DFT results

- tetragonal Ti2ZrCoRh2 in I4mm: HSE12 magnetization M 0.06 Bohr magnetons per atom
- tetragonal Zr2RuPd in P4/mmm: r2SCAN atomic volume 17.9 Å3/atom
- monoclinic FePd4Co3Pt in Cm: MACE-MPA-0 (machine-learned potential) transverse wave speed cT in a polycrystalline solid 2.633 km s⁻¹, Debye temperature ΘD from the average sound velocity 365.0 K
- Co3Pd2Ni5 in Cm, neutral Pd vacancy (next to 2 Co, 6 Ni and 5 Pd), 30-atom cell: HSE06 (remark: doubtful: the cells may be in different spin or electronic states, so their differences needn't come from the stated change) density of states within about 0.4 eV of the Fermi energy 0.307 states/eV per atom, spin polarization P close to the Fermi level -25.54 %, net spin magnetic moment per cell 32.98 μ_B, largest local magnetic moment (spin contribution) 2.340 μ_B
- tetragonal MnAlSi in I4mm, (110) surface plane, 4.2 Å slab: vdW-DF-C09 largest local magnetic moment (spin contribution) 2.044 μ_B
- rhombohedral RuTlF6 in R-3m, (11-20) surface plane, 7.7 Å slab: HSE06 surface energy γ 0.05 J/m^2
- SrNiAs2 in Cmcm, (100) surface, 8.7 Å film: r2SCAN electron work function 3.60 eV
- hexagonal HfPtGe in P-62m: r2SCAN E_f -0.93 eV per atom
- rhombohedral Ga4AlP3As2 in R3m, cadmium-on-gallium substitution (site 1 of 4), substituted fraction x = 1/16: WC (remark: doubtful: it includes the strain energy of another functional's geometry) ΔE_sub 1.27 eV
- In4AlP3Sb2 in I-4m2, (100) surface, 4.3 Å film: BEEF-vdW ionization energy 4.93 eV
- monoclinic OsSbTe in P21/c, (100) surface plane, 12.1 Å slab: HSE03 (remark: doubtful: it includes the strain energy of another functional's geometry) surface energy γ 1.15 J/m^2
- tetragonal Ti5Rh4Pt in P4/mmm, (101) surface plane, 5.7 Å slab: HSE06 (remark: doubtful: it includes the strain energy of another functional's geometry) surface energy γ 2.27 J/m^2
- monoclinic TiSnPt2Se8 in C2/m, neutral vacancy on the selenium sublattice (site 4 of 4), 24-atom supercell: HSE06 density of states within about 0.4 eV of the Fermi energy 0.168 states/eV per atom
- orthorhombic K5H4F in Immm, oxygen-on-fluorine substitution, substituted fraction x = 1/5: vdW-DF-C09 net spin magnetic moment per cell 0.988 μ_B, largest local magnetic moment (spin contribution) 0.738 μ_B
- Tl2LiAgI2Cl2 in Pmm2: vdW-DF-cx atomic volume 30.5 Å3/atom
- tetragonal barium copper sulfide fluoride in P4/nmm: r2SCAN atomic volume 19.0 Å3/atom
- monoclinic TeSe2 in C2/m, ultrathin sheet, 3-layer slab: LDA ionization energy 5.07 eV
- monoclinic Ti3CN2 in P21/m, germanium-on-carbon substitution, substituted fraction x = 1/4: r2SCAN ΔE_sub 4.96 eV
- trigonal LaYCu2Si2 in P-3m1, (11-20) surface plane, 8.3 Å slab: HSE06 (remark: doubtful: it includes the strain energy of another functional's geometry) surface energy γ 1.45 J/m^2
- GdCuOSe in P4/nmm, (100) surface, 7.8 Å film: HISS magnetization M 1.75 Bohr magnetons per atom
- cubic Ba2RuH6 in Fm-3m, neutral vacancy on the ruthenium sublattice, vs. pure elements, 36 atoms/cell: SCAN+rVV10 E_form 6.42 eV
- Y6PtIn2 in P-62m, Hf substituting for Y (14-fold site), 1 in 18: PBEsol density of states within about 0.4 eV of the Fermi energy 1.315 states/eV per atom
- chalcopyrite cadmium tin diarsenide, rhodium-on-tin substitution, substituted fraction x = 1/8: N12 (remark: doubtful: it includes the strain energy of another functional's geometry) ΔE_sub 1.14 eV
- hexagonal Rh6In3B2Sn2 in P-62m, neutral antisite tin on the indium sublattice, 26-atom supercell: MS-B86bl density of states within about 0.4 eV of the Fermi energy 0.320 states/eV per atom